We ran r²SCAN+D3(BJ) on BiSbOS2 in P4/nmm (-1.5% biaxial strain in the (001) plane) and found that its lattice constant a is 3.832 Å, its lattice parameter c is 13.85 Å, its theoretical density is 6.708 g/cm3, its mean nearest-neighbor separation is 2.428 Å, its shortest bond length from O to its first coordination sphere is 2.310 Å and its distance from O to its farthest first-shell neighbor is 2.310 Å.
When Cd2Zn2S3Te in R3m (-3% biaxial strain in the (0001) plane, other dimensions held) is calculated with HISS+SOC, the computed minimum direct band gap is 0.420 eV, the E_strain is 20.02 meV/atom and the ⟨σ∥⟩ (tension positive) is -4.692 GPa.
When lanthanum nickel copper silicide (LaNiCuSi) in P-6m2 is calculated with r2SCAN, the N(E) within ~0.2 eV of EF is 0.714 states/eV per atom.
When BaCdOS in P6_3mc is calculated with PET-OMAD-S+D3(BJ) (machine-learned potential), the GH is 21.98 GPa, the polycrystalline Young's modulus (Hill) is 58.68 GPa, the C11 is 97.48 GPa, the C12 is 55.62 GPa, the C13 is 43.78 GPa and the C33 is 67.29 GPa.